Calculated properties

r2SCAN meta-GGA predicts that the ruthenium zirconium silicide Ru₂ZrSi [Cmcm, No. 63] has a Zr quadrupolar coupling constant CQ (absolute value) of 10.1 MHz, a frequency of the uppermost Zr NQR line of 2.74 MHz, an electric field gradient Vzz at Si of 2.02 ×10²¹ V/m² and an EFG asymmetry (Si) of 0.59.